DFT results

Crystal  Space group  Case  Functional  Remark  γ_surf [J m⁻²]  lab value
(10-10) TaSiC₂ surface  P6₃mc, no. 186  8.3 Å thin film  DFT-PBE  doubtful: it includes the strain energy of another functional's geometry  1.7  -
(110) Na₂ClF surface  P4/mmm, no. 123  10.6 Å thin film  DFT-PBEsol  -  0.1  -
(11-20) FeCoNi surface  P3m1, no. 156  6.2 Å thin film  DFT-r2SCAN  doubtful: it includes the strain energy of another functional's geometry  2.4  -
LiBO₂ (lithium metaborate)  I-42d, no. 122  (110) surface, 6.0 Å thin film  DFT-PBE  -  0.7  -
(11-20) 9R-zinc sulphide surface  -  3.7 Å thin film  DFT (LDA)  -  0.5  -
CsTlClI  P4mm  (110) surface, 13.7 Å film  WC  doubtful: it includes the strain energy of another functional's geometry  0.1  -
chalcopyrite ZnGeP2  I-42d  (110) surface, 3.8 Å film  DFT-PBEsol  -  0.7  -
FeB (iron monoboride)  Cmcm, no. 63  (001) surface, 10.3 Å thin film  PET-OMat-S (machine-learned potential)  -  3.0  -
(11-20) GaAl₂Sb₃ surface  P3m1, no. 156  4.4 Å thin film  DFT-PBE  -  0.4  -
(100) body-centered tetragonal indium surface  -  16.8 Å thin film  PET-OMAD-S (machine-learned potential)  doubtful  0.5  In (I4/mmm): mean surface energy 0.63 J/m² (generally measured just below the melting point)
(110) L10 NiFe surface  P4/mmm, no. 123  5.2 Å thin film  MEAM (force field)  -  2.1  -
(0001) CoNi₂ surface  P-3m1, no. 164  12.0 Å thin film  DFT-r2SCAN  doubtful: it includes the strain energy of another functional's geometry  2.0  -
(100) θ-aluminum oxide surface  C2/m, no. 12  11.5 Å thin film  SevenNet-l3i5 (machine-learned potential)  -  0.6  Al2O3 (phase not stated): mean surface energy 0.905 J/m² (polycrystal)
(10-10) PdCo₂Si₆ surface  P-3m1, no. 164  6.5 Å thin film  CHGNet 0.3.0 (machine-learned potential)  -  1.1  -
CsCl-type CsI  Pm-3m  (110) surface, 16.5 Å film  PBE+rVV10L  doubtful: it includes the strain energy of another functional's geometry  0.2  -
(11-20) HfTiC₂ surface  R-3m, no. 166  7.8 Å thin film  PET-MAD-S 1.6 (machine-learned potential)  -  3.9  -